First-principles data

CsHB₂P₂O₉ (space group P2₁/c)
functional: r²SCAN
field gradient Vzz (Cs): -4.90 ×10²¹ V/m²
field gradient's asymmetry (Cs): 0.55
quadrupole coupling size (Cs): 0.406 MHz
highest NQR line (Cs): 0.084 MHz
field gradient Vzz (H): 1.71 ×10²¹ V/m²
field gradient's asymmetry (H): 0.19

Y₇InS₅ (space group Cmcm)
functional: r²SCAN
field gradient Vzz (In): 7.72 ×10²¹ V/m²
field gradient's asymmetry (In): 0.15
quadrupole coupling size (In): 144 MHz
highest NQR line (In): 24.0 MHz

Sc₆Zr₂N (space group C2/c)
functional: r²SCAN
field gradient Vzz (Zr): -1.70 ×10²¹ V/m²
field gradient's asymmetry (Zr): 0.96
quadrupole coupling size (Zr): 7.25 MHz
highest NQR line (Zr): 1.93 MHz
field gradient Vzz (N): -0.34 ×10²¹ V/m²
field gradient's asymmetry (N): 0.92

BiMg₂O₄ (space group C2/m)
functional: r²SCAN
field gradient Vzz (Bi): 24.6 ×10²¹ V/m²
field gradient's asymmetry (Bi): 0.62
quadrupole coupling size (Bi): 251 MHz
highest NQR line (Bi): 40.5 MHz
field gradient Vzz (Mg): 1.29 ×10²¹ V/m²
field gradient's asymmetry (Mg): 0.35

RuP₃O₉ (space group P2₁/c)
functional: r²SCAN
field gradient Vzz (Ru): -20.3 ×10²¹ V/m²
field gradient's asymmetry (Ru): 0.12
quadrupole coupling size (Ru): 226 MHz
highest NQR line (Ru): 67.6 MHz

SrAgIrF₆ (space group P3̄1c)
functional: r²SCAN
field gradient Vzz (F): 15.0 ×10²¹ V/m²
field gradient's asymmetry (F): 0.22

Rh₂CuZn (space group P4/mmm)
functional: r²SCAN
field gradient Vzz (Rh): -2.87 ×10²¹ V/m²
field gradient's asymmetry (Rh): 0.36
field gradient Vzz (Cu): -0.07 ×10²¹ V/m²
field gradient's asymmetry (Cu): 0.00
quadrupole coupling size (Cu): 0.366 MHz
highest NQR line (Cu): 0.183 MHz

FrTl₃Cl₄ (space group Cmmm)
functional: r²SCAN+rVV10
field gradient Vzz (Fr): 7.11 ×10²¹ V/m²
field gradient's asymmetry (Fr): 0.76

Dy2HfS5 (space group Pnma)
functional: r²SCAN
field gradient Vzz (Hf): -10.9 ×10²¹ V/m²
field gradient's asymmetry (Hf): 0.75
quadrupole coupling size (Hf): 885 MHz
highest NQR line (Hf): 178 MHz

ScZrAu₄ (space group P4/mmm)
functional: r²SCAN
field gradient Vzz (Sc): -0.54 ×10²¹ V/m²
field gradient's asymmetry (Sc): 0.00
quadrupole coupling size (Sc): 2.87 MHz
highest NQR line (Sc): 0.615 MHz
field gradient Vzz (Zr): -3.25 ×10²¹ V/m²
field gradient's asymmetry (Zr): 0.00

Co₂O(PO₄) (space group C2/c)
functional: r²SCAN+U
field gradient Vzz (P): 1.11 ×10²¹ V/m²
field gradient's asymmetry (P): 0.06

La₃AuZn (space group Cmcm)
functional: r²SCAN
field gradient Vzz (Zn): -1.01 ×10²¹ V/m²
field gradient's asymmetry (Zn): 0.03
quadrupole coupling size (Zn): 2.97 MHz
highest NQR line (Zn): 0.889 MHz

Y₆ON₅ (space group C2/m)
functional: r²SCAN
field gradient Vzz (O): 0.05 ×10²¹ V/m²
field gradient's asymmetry (O): 0.95
quadrupole coupling size (O): 0.028 MHz
highest NQR line (O): 0.008 MHz

TlMoO₂(PO₄) (space group Fddd)
functional: r²SCAN
field gradient Vzz (Tl): -5.71 ×10²¹ V/m²
field gradient's asymmetry (Tl): 0.54
field gradient Vzz (Mo): -6.45 ×10²¹ V/m²
field gradient's asymmetry (Mo): 0.86
quadrupole coupling size (Mo): 3.43 MHz
highest NQR line (Mo): 0.929 MHz

CoSe (cobalt monoselenide) (space group Pmmn)
functional: r²SCAN+rVV10
field gradient Vzz (Co): -3.25 ×10²¹ V/m²
field gradient's asymmetry (Co): 0.24
quadrupole coupling size (Co): 33.0 MHz
highest NQR line (Co): 7.02 MHz
field gradient Vzz (Se): -4.71 ×10²¹ V/m²
field gradient's asymmetry (Se): 0.67

CoMn5Se12 (space group C2/m)
functional: r²SCAN+rVV10
field gradient Vzz (Co): 0.35 ×10²¹ V/m²
field gradient's asymmetry (Co): 0.00
quadrupole coupling size (Co): 3.59 MHz
highest NQR line (Co): 0.770 MHz